DFT results

r2SCAN run on La2CoIr3B4C2 [P-4m2] finished: average volume per atom = 13 Å³ per atom
TASK run on rhombohedral K₃TaSeTe₃ [R3m], +1% uniaxial strain along [0001] finished: calculated minimum direct energy gap = 2.256 eV